First-principles data

Compound	Case	Theory	Remark	Result
pristine surface of amorphous InGaZnO₄	surface Zn atom (bonded to 3 O, and to N of the adsorbate; 1.5 Å below the adsorbate-free surface's top heavy atom) beside intact adsorbed Hf(NMe2)4, adsorption density 0.86 nm⁻²	HSE06 ΔSCF on r2SCAN+rVV10 geometries	its lab check passed, but had no case like this; one small patch, and a learned potential made the glass; partly dissociated, with a bond stretched by over 18%	Zn 2p3/2 chemical shift referenced to the substrate's own Zn 2p3/2 line 0.31 eV
ZnO(0001) (wurtzite, hydroxylated, 5.6 bridging OH/nm²)	surface Zn atom (bonded to 3 O, and to F of the adsorbate; 1.5 Å below the adsorbate-free surface's top heavy atom) beside the adsorbed product of the step O-H* + WF6 → O-WF5* + HF, adsorption density 0.92 nm⁻²	r2SCAN ΔSCF on r2SCAN+rVV10 geometries	its lab check passed, but had no case like this; the slab has an unscreened polarization field; the slab's own field lowers the top's lines by roughly 0.2 eV against the substrate's; the product may have lower forms	Zn 2p3/2 chemical shift referenced to the substrate's own Zn 2p3/2 line 0.14 eV; ΔBE_initial(Zn 2p3/2) vs. substrate peak -0.08 eV
pristine ruthenium (0001) substrate	Zn atom (in C2H5Zn; bonded to C, and to 3 Ru of the surface) of the adsorbed product of the step ZnEt2 → ZnEt* + Et*, adsorption density 0.99 nm⁻²	PBEsol ΔSCF on r2SCAN+rVV10 geometries	not checked against measurements; the product may have lower forms	core-level Zn 2p3/2 binding-energy shift (relative to Zn bonded to 2 C in gaseous ZnEt2, after adding the adsorbate-free surface's work function) -2.34 eV
bare MgO(100) surface	Zn atom (bonded to 2 C, and to O of the surface) of intact adsorbed ZnEt2, adsorption density 0.71 nm⁻²	PBEsol ΔSCF on r2SCAN+rVV10 geometries	not checked against measurements	core-level Zn 2p3/2 binding-energy shift (relative to Zn bonded to 2 C in gaseous ZnEt2) -2.21 eV
(101) surface of α-cristobalite SiO₂ with a single-silanol density of 4.9 nm⁻²	Zn atom (in C2H5Zn; bonded to C, and to O of the surface) of the adsorbed product of the step O-SiMe3* + ZnEt2 → O-ZnEt* + SiMe3Et (earlier: SiMe3(NMe2) binds at O-H and loses NMe2 as HNMe2), adsorption density 0.61 nm⁻²	HSE06 ΔSCF on r2SCAN+rVV10 geometries	not checked against measurements; the product may have lower forms	core-level Zn 2p3/2 binding-energy shift (relative to Zn bonded to 2 C in gaseous ZnEt2) -0.20 eV
bare RuAl(110)	Zn atom (bonded to 2 C, and to 2 Al and 2 Ru of the surface) of intact adsorbed ZnEt2, coverage 1.00 per nm²	PBEsol ΔSCF on r2SCAN+rVV10 geometries	not checked against measurements; at best metastable, as a reacted form is lower	core-level Zn 2p3/2 binding-energy shift (relative to Zn bonded to 2 C in gaseous ZnEt2, after adding the adsorbate-free surface's work function) -2.09 eV
bare α-Al2O3(0001)	Zn atom (bonded to 2 C, and to O and Al of the surface) of intact adsorbed ZnEt2, coverage 0.73 per nm²	r2SCAN ΔSCF on r2SCAN+rVV10 geometries	not checked against measurements; at best metastable, as a reacted form is lower	core-level Zn 2p3/2 binding-energy shift (relative to Zn bonded to 2 C in gaseous ZnEt2) -0.69 eV; initial-state part of the Zn 2p3/2 shift (relative to Zn bonded to 2 C in gaseous ZnEt2) 0.12 eV; final-state (screening) part of the Zn 2p3/2 shift (relative to Zn bonded to 2 C in gaseous ZnEt2) -0.81 eV
bare zinc-blende ZnS(110)	surface Zn atom (bonded to 4 S; 2.0 Å below the surface's top heavy atom; one of 6 alike)	HSE06 ΔSCF on r2SCAN+rVV10 geometries	its lab check passed, but had no case like this	Zn 2p3/2 chemical shift referenced to the substrate's own Zn 2p3/2 line -0.04 eV